DFT results

Compound, Symmetry, System, Functional, Remark, Number of unpaired electrons (q = +1), Number of unpaired electrons (q = 0)
C16H16O5S, P-1, "fluorine substituting for oxygen, site 2i at 0.1 0.23 0.45", r2SCAN+rVV10 with HSE06 band edges, further charges may be stable, 0.00, 1